Computed values

Crystal	Symmetry	Method	Result
NbSbSe$_4$	C2/m	r2SCAN+rVV10	elastic constant (C44) 43.9 GPa; elastic constant (C55) 28.5 GPa; elastic constant (C66) 15.7 GPa; elastic constant (C15) -12.7 GPa; elastic constant (C25) -1.9 GPa; elastic constant (C35) -29.1 GPa
CdInSbS	R3m	GW (G₀W₀@HSE06)	calculated band gap 0.50 eV
Y$_2$Au	Pnma	r²SCAN	calculated band gap with spin-orbit coupling 0.00 eV
MnNi$_2$Al$_5$	I4/mmm	r²SCAN	mean Bader charge (Mn) -0.57 e; mean Bader charge (Ni) -2.11 e; mean Bader charge (Al) 0.96 e